Simulation summary

Calculations on a (10-10)-oriented surface of FeCoNi2 (P-3m1) (6.4 Å thick layer) with DFT-r2SCAN yield a work function of 4.90 eV.
Calculations on a (001)-oriented surface of CoAl (P213) (6.8 Å thick layer) with DFT-r2SCAN (remark: doubtful) yield a work function of 4.46 eV.